Simulation summary

compound  symmetry  case  theory  remark  result
zircon-type hafnium orthosilicate  -  Y–Ti defect pair (Y_Hf–Ti_Hf), q = 0, S = 1/2, approximately C1 symmetry  HSE  -  net spin on all the Hf atoms 0.00 electrons; net spin on all the O atoms 1.03 electrons; net spin on all the Si atoms -0.01 electrons; net spin on all the Ti atoms -0.02 electrons; net spin on all the Y atoms 0.00 electrons
CH3CH(CH2)NH2* → CH2CH(CH2)NH2* + H* on the Al-terminated NiAl(100) surface  -  -  rev-vdW-DF2  not checked against measurements  reaction energy (each species adsorbed separately) -0.37 eV
insertion reaction MoBr4 + SiH2 → Mo(SiH2Br)Br3 in the gas phase  -  -  ωB97X-D3(BJ)  -  reaction entropy at 298 K and 1 bar -142.7 J/(mol K); zero-point contribution to the reaction enthalpy 16.6 kJ/mol
cubic ordered ZnSe0.25S0.75  P-43m  Pb substituting for Zn (Pb_Zn), chemically ordered alloy  r²SCAN  -  unpaired electrons (charge +2) 0.0; unpaired electrons (charge +1) 1; unpaired electrons (charge 0) 0.0; local moment on the Pb atom (charge +1, in its PAW sphere) 0.12 μB
van der Waals heterostructure of monolayer GaS on polar monolayer Ga2Te3 (α-In2Se3 structure)  -  2×2 on √3×√3, rotated 30°, strain on the polar layer, value with P pointing at GaS minus value with P pointing away from it  rev-vdW-DF2  not checked against measurements  change in the electrostatic potential step (vacuum above minus below) 1.352 V; change in the conduction band offset (GaS's edge minus the polar layer's) -0.685 eV; change in the mean electrostatic potential at GaS's atoms relative to the polar layer's 0.647 V
amorphous Ga-Zn oxide (Ga:Zn = 5:1)  -  O atom (neighbours Ga at 1.82 Å (which has 4 O), Ga at 1.92 Å (5 O), Ga at 1.98 Å (5 O)), defect-free, quenched sample 6, 1 eV broadening, energy scale calibrated to ZnO's measured peak  r2SCAN with a full core hole  such values missed their lab check; a learned potential made the glass  onset of the O K-edge absorption (where the cross-section reaches 0.25 Mb) 532.60 eV; centroid of the O K-edge absorption (over 528 to 548 eV) 538.83 eV; peak energy of the O K-edge absorption (1st of 3 peaks) 534.3 eV; peak energy of the O K-edge absorption (2nd of 3 peaks) 539.5 eV; peak energy of the O K-edge absorption (3rd of 3 peaks) 542.9 eV
N vacancy with added O near the interface of Si3N4 on the polar faces of GaN  -  depth 1.4 Å in a-Si3N4 from interface 2 with the N face (000-1) of GaN  HISS  one site in one model; not checked against measurements  passivation reaction energy (negative if exothermic) exchanging atoms with O2 molecules (Fermi level at mid-gap of GaN) -5.26 eV; passivation reaction energy (negative if exothermic) from H2O, releasing H2 (Fermi level at mid-gap of GaN) -2.50 eV
zincblende Si0.5Ge0.5  -  W substituting for Si (W_Si), ordered alloy, defect charge 0, spin quantum number 1, close to Td  r2SCAN on HSE06 geometries  -  net spin on all the Ge atoms 0.07 electrons; net spin on all the Si atoms 0.24 electrons; net spin on all the W atoms 1.69 electrons
A-lanthanum(III) oxide  -  Ni substituting for La (Ni_La), total magnetization (μB): 5 for q = +2, 4 for q = +1  HISS  the same atoms are lower as another defect; the spin is unsure; such values missed their lab check  relaxation energy (charge +2, from the geometry of charge +1) 1.13 eV; Huang Rhys factor (charge +2, from the geometry of charge +1) 42; effective phonon energy (charge +2, along the +2/+1 configuration coordinate) 22 meV; relaxation energy (charge +1, from the geometry of charge +2) 1.25 eV; Huang Rhys factor (charge +1, from the geometry of charge +2) 43; effective phonon energy (charge +1, along the +2/+1 configuration coordinate) 25 meV
the gas-phase insertion SiHCl3 + GeH2 → GeH3SiCl3  -  -  CCSD(T)//ωB97X-D3(BJ)  the same calculation in ωB97M-V missed its lab check on activation energies; a lower saddle may exist; its basis overbinds saddles with such heavy atoms, so the barrier is probably too low  activation enthalpy at 298 K (from separated reactants, singlet path) -12.4 kJ/mol
GaN (gallium(III) nitride)  -  Mg–F defect pair (Mg_Ga–F_N), charge 0, spin 1/2, about C1 symmetry, nucleus: Ga with 4 N at 1.94 to 1.95 Å, 3.15 Å from the atom with the most spin  DD-PBE0 on HSE06 geometries  this charge is never the stable one; the isotropic part lacks core polarization  isotropic ⁶⁹Ga hyperfine coupling a 73.1 MHz; axial ⁶⁹Ga hyperfine coupling b (A∥ = a + 2b) 3.18 MHz
supported Al cluster (6 atoms) on clean TiO2(110) in the rutile structure  -  lowest-lying isomer found, unreacted with the support  HSE06+D3(BJ)//r2SCAN+rVV10  the same calculation in r2SCAN+rVV10 missed its lab check; an atom lies within the surface; a much lower form counts as reacted only by a slightly stretched bond; includes the cost of raising sunken adatoms to the surface; the intact adatom is only metastable; rests on an intact structure that is metastable against reacting with the surface; the program warned about an electronic state; depends on the slab's thickness  binding energy per atom against isolated adatoms (positive if bound) -0.99 eV
bare GaAs(110)  -  C atom (bonded to 2 H, C and Ga; C-C 1.53 Å, C-Ga 2.06 Å) of intact adsorbed GaEt3, coverage 0.74 per nm²  HSE06 ΔSCF on r2SCAN+rVV10 geometries  its lab check passed, but had no case like this; at best metastable, as a reacted form is lower  core-level C 1s binding energy (from the vacuum level of the adsorbate-free surface, calibrated to one measured line) 288.37 eV
amorphous indium gallium zinc oxide with an atomic ratio of In:Ga:Zn = 2:1:3  -  O atom (bonded to 1 In, 1 Ga and 2 Zn; 3.58 Å from the defect) at an O vacancy holding one H (charge -1; as H on metal; the missing O was bonded to 2 In and 2 Zn; nearest metals Zn at 1.5 Å, In at 1.7 Å, Zn at 2.1 Å, In at 2.5 Å and In at 3.5 Å)  r²SCAN  such values missed their lab check; a learned potential made the glass; it may ionize in a larger cell; metals trap two of the electrons, and in HSE06 such forms are almost never as stable as charge +1  quadrupole coupling C_Q of ¹⁷O 2.73 MHz; field-gradient asymmetry η 0.41
monoclinic hafnium dioxide  -  Cu–Zr defect pair (Cu_i–Zr_Hf), minimum-energy configuration at every charge state  HSE  the supercell may bias an open shell's anisotropy; not checked against measurements  slope of the formation energy with tensile biaxial strain in the (001) plane (charge +2, Fermi level at the valence band top) -118 meV/%; slope of the formation energy with tensile strain under uniaxial stress along [100] (charge +2, Fermi level at the valence band top) -33 meV/%
α-Al2O3  R-3c  Cl on O's site, net spin 1 μB at charge 0 and 0 μB at charge -1  DD-r2SCAN  one charge is never the lowest (negative U); such values missed their lab check  relaxation energy (charge 0, from the geometry of charge -1) 2.00 eV; Huang Rhys factor (charge 0, from the geometry of charge -1) 33; effective phonon energy (charge 0, along the 0/-1 configuration coordinate) 54 meV; relaxation energy (charge -1, from the geometry of charge 0) 1.78 eV; Huang Rhys factor (charge -1, from the geometry of charge 0) 27; effective phonon energy (charge -1, along the 0/-1 configuration coordinate) 59 meV
zeta-niobia  -  Cd substituting for Nb (Cd_Nb)  DD-RSH-CAM  -  transition level above valence band (+2/+1) 1.86 eV; transition level below conduction band (+2/+1) 2.96 eV; transition level above valence band (+1/0) 2.11 eV; transition level below conduction band (+1/0) 2.71 eV; transition level above valence band (0/-2) 2.15 eV; transition level below conduction band (0/-2) 2.67 eV
Ru  P63/mmc  Si-C pair (Si on Ru's site and interstitial C), 96-site supercell  RPBE on rescaled r2SCAN geometries  not checked against measurements; the interaction reaches far, so further shells and periodic images may matter  binding energy (of the most stable configuration found, positive if they attract) 0.115 eV
non-crystalline Ga-Zn oxide of metal composition Ga:Zn = 1:1  -  Zn atom (bonded to 4 O; 3.89 Å from the defect) at an O vacancy holding one H (charge -1; as H on metal; the missing O was bonded to 2 Ga and 1 Zn; nearest metals Ga at 1.2 Å, Ga at 1.8 Å, Zn at 2.1 Å, Ga at 3.4 Å and Ga at 3.7 Å)  r²SCAN  such values missed their lab check; a learned potential made the glass; metals trap two of the electrons  quadrupole coupling C_Q of ⁶⁷Zn 25.5 MHz; field-gradient asymmetry η 0.59
hexagonal Ti2AlC  P63/mmc  Zr substituting for Ti (Zr_Ti)  r²SCAN  -  Bader charge of Zr 1.53 e; magnetic moment of Zr 0 μB; relaxation volume 7.4 Å³; shortest Zr-C distance 2.23 Å
ZnSe (F-43m) with N on 3.12% of the Se sites (6.9×10²⁰ cm⁻³)  -  periodic array of neutral dopants, at the undoped r2SCAN lattice, no spin-orbit coupling  LAK on r2SCAN geometries  not checked against measurements  Fermi level below the valence band edge 0.129 eV; Fermi level below the conduction band edge 2.279 eV
cubic CdTe (cadmium(II) telluride)  F-43m  under [100] uniaxial compressive stress  r²SCAN  -  strain energy (at 0.8% compressive strain) 0.2 meV/atom; strain energy (at 2% compressive strain) 1.0 meV/atom; strain energy (at 4% compressive strain) 4.0 meV/atom; strain energy (at 6% compressive strain) 8.6 meV/atom; strain energy (at 8% compressive strain) 14.8 meV/atom; strain energy (at 10% compressive strain) 22.4 meV/atom
α-quartz SiO2(0001) with 9.7 geminal silanols per nm²  -  etch step (*O)SiF3 + PF3(g) → *OPF2 + SiF4(g) (PF3 breaking the last Si-O back bond; once the site has reacted with 1 HF), 1.44 nm² cell  HSE06-D3(BJ)//r2SCAN+rVV10 with a ωB97M-V cluster correction  not checked against measurements; a better way to the gas may need less  desorption energy of the gaseous product 0.28 eV
reaction Hf(Cp)* + H* → Hf* + CpH* on Hf/N-terminated HfN(100)  -  -  harmonic transition-state theory on optB88-vdW//rev-vdW-DF2  the same calculation in rev-vdW-DF2 missed its lab check on barriers; only an estimate, as no saddle converged  log10 of the backward rate constant in s⁻¹ (300 °C, per site at unit coverages) 9.2